Calculated properties

r²SCAN+U predicts that monoclinic Li₂O₁₂P₃V₂ has a formation energy from the elements of -2.6 eV/atom.